Calculated properties

Compound; Symmetry; Theory; Calculated smallest direct gap [eV]
Cd2AgGaTe4; I-42m, no. 121; LDA; 0.419